{"compound": "Ni at the Σ3 (111)[1-10] symmetric tilt grain boundary in bcc Mo", "system": "substituting for Mo, 1.45 solute atoms per nm²", "method": "LAK + Landauer transport", "remark": "the same calculation in r2SCAN missed its lab check on pure metals' clean boundaries; may not be converged", "ΔRA relative to the clean boundary [fΩ m²]": 0.002, "AR [fΩ m²]": 0.806, "average probability of electron reflection [%]": 48.4, "Landauer–Büttiker conductance per unit area [×10¹⁵ S/m²]": 0.5998}